Simulation summary

formula & symmetry & system & theory & energy of formation [eV per atom] & lab value \\
\hline
Sc5HfC4 & C2/m & - & r2SCAN+rVV10 & -0.70 & - \\
ordered Mg0.2Hg0.8Te & I-4 & - & r2SCAN+rVV10 & -0.32 & - \\
defect chalcopyrite ZnGa2S4 & I-4 & - & r2SCAN+rVV10 & -0.89 & - \\
Rh28B12S & P3m1 & no spin & DFT (r2SCAN) & -0.22 & - \\
Sr2PbV2O8 & R3m & - & r2SCAN+U & -2.70 & - \\
HfNbB2 & Amm2 & - & r2SCAN+rVV10 & -0.84 & - \\
BaGd2NiO5 & Immm & - & hybrid DFT (HSE06) & -2.90 & - \\
MoMnAs2 & Pmn21 & - & DFT (r2SCAN) & -0.34 & - \\
tau-MnAl & - & - & DFT (r2SCAN) & -0.33 & MnAl (phase not stated): formation enthalpy -43.4 kJ/mol \\
Pr2N & R-3m & - & r2SCAN+rVV10 & -1.01 & - \\
LiAg7Ga8O16 & C2/m & - & r2SCANh & -1.49 & - \\
Er2CuAl & P4/mmm & - & r2SCAN+rVV10 & -0.37 & - \\
La2MgSnO6 & P21/c & - & r2SCAN+rVV10 & -3.15 & - \\
Y2Ir2Ga & Immm & - & DFT (r2SCAN) & -0.94 & - \\
La4Ni3RuSi4 & P-4m2 & - & DFT (r2SCAN) & -0.74 & - \\
Y15AlGe16O56 & Cm & - & DFT (r2SCAN) & -2.82 & - \\
MgPd & P4/mmm & non-spin-polarized & DFT (r2SCAN) & -0.72 & - \\
rock-salt NdSb & - & - & DFT (r2SCAN) & -1.45 & formation enthalpy -58.8 kcal/mol (NaCl type) \\
Ag8Cd3Zn12BeGa8S32 & P1 & - & r2SCANh & -0.83 & - \\
Fe2Ir & P4/mmm & - & DFT (r2SCAN) & -0.14 & - \\
Y7AlCr8Te8O48 & P-1 & - & r2SCAN+U & -2.35 & - \\
In3VO6 & Ia-3 & - & r2SCAN+U & -2.05 & - \\
Ni3In6Pb & Pmmn & - & DFT (r2SCAN) & -0.09 & - \\
Sr4Pd5Zn3 & P-6m2 & - & DFT (r2SCAN) & -0.56 & - \\